Computed values

compound; symmetry; theory; remark; result
WFeF6; P-1, #2; r2SCAN+U; -; V/N 13.9 A^3/atom
ThCr2Si2-type Pd2LaAs2; -; the RPA on formation and cohesion (on PBEsol's orbitals); from grey As; formation energy from exact exchange plus RPA correlation (EXX+RPA) -0.95 eV atom⁻¹
PbZnB2O5; C2; HSE06; -; computed minimum direct band gap 5.22 eV
Rb6NaO2I; Fm-3m; r2SCAN+rVV10; -; E_form -0.96 eV atom⁻¹